compound & system & method & remark & Hf 4f7/2 core-level shift with respect to the substrate line [eV] & Hf 4f7/2 XPS shift due to initial-state effects, measured from the substrate's own peak [eV] & relaxation contribution to the Hf 4f7/2 chemical shift with respect to the substrate peak [eV] \\
\hline
hydroxylated monoclinic HfO2(001), with 7.6 bridging OH per nm² & surface Hf atom (bonded to 6 O, and to F of the adsorbate; 1.0 Å below the adsorbate-free surface's top heavy atom; Hf-O 2.00 to 2.36 Å, Hf-adsorbate F 1.97 Å) beside reacted NF3 (split into NO (with O from the slab, on O) and 3 × F (on Hf)), coverage 0.95 per nm² & r²SCAN ΔSCF on r²SCAN+rVV10 geometries & its lab check passed, but had no case like this; other products may be lower; less sure for a transition metal in a compound & -0.12 & -0.45 & 0.33 \\